r2SCAN+U+rVV10 predicts that Fr2NiI4 (francium nickel iodide) (P21/m, no. 11) has a minimum nickel–iodine bond distance d_min of 2.59 angstrom and a minimum francium–iodine bond distance d_min of 3.87 angstrom. r2SCAN+rVV10 predicts that Eu2AtBr3 (P63mc) has a minimum europium–bromine bond distance d_min of 3.01 angstrom and a minimum europium–astatine bond distance d_min of 3.32 angstrom. r2SCAN+U predicts that MgV3S6O24 (P1, no. 1) has a minimum sulfur–oxygen bond distance d_min of 1.44 angstrom, a minimum vanadium–oxygen bond distance d_min of 1.89 angstrom and a minimum magnesium–oxygen bond distance d_min of 2.04 angstrom. r²SCAN gives Zr2Pd2P3 (zirconium palladium phosphide) (C2/m, no. 12) a minimum palladium–phosphorus bond distance d_min of 2.31 angstrom and a minimum zirconium–phosphorus bond distance d_min of 2.61 angstrom. r²SCAN gives K2TlCuF6 (Fm-3m) a minimum copper–fluorine bond distance d_min of 1.98 angstrom, a minimum thallium–fluorine bond distance d_min of 2.35 angstrom and a minimum potassium–fluorine bond distance d_min of 3.06 angstrom. r²SCAN gives La5Si2Te (I4/mcm, no. 140) a smallest silicon–silicon separation d_min of 2.71 angstrom, a minimum lanthanum–silicon bond distance d_min of 3.12 angstrom and a minimum lanthanum–tellurium bond distance d_min of 3.43 angstrom. r²SCAN predicts that Ba2Au3In4Sn intermetallic (P-4m2, no. 115) has a minimum gold–indium bond distance d_min of 2.74 angstrom, a minimum indium–tin bond distance d_min of 2.91 angstrom and a minimum barium–indium bond distance d_min of 3.65 angstrom. r²SCAN gives Hf6PdSb2 (P-62m) a minimum hafnium–palladium bond distance d_min of 2.67 angstrom and a minimum hafnium–antimony bond distance d_min of 2.96 angstrom. r²SCAN gives SrN2 (P42/mnm) a smallest nitrogen–nitrogen separation d_min of 1.25 angstrom and a minimum strontium–nitrogen bond distance d_min of 2.46 angstrom. r²SCAN predicts that GdGa2 (P6/mmm) has a smallest gallium–gallium separation d_min of 2.42 angstrom and a minimum gadolinium–gallium bond distance d_min of 3.20 angstrom. r²SCAN gives ordered Rb0.6Li0.4F (I4/mmm, no. 139) a minimum lithium–fluorine bond distance d_min of 1.87 angstrom and a minimum rubidium–fluorine bond distance d_min of 2.77 angstrom. r²SCAN predicts that Ga3ZnON3 (P1, no. 1) has a minimum gallium–nitrogen bond distance d_min of 1.86 angstrom, a minimum gallium–oxygen bond distance d_min of 1.86 angstrom and a minimum zinc–nitrogen bond distance d_min of 1.91 angstrom.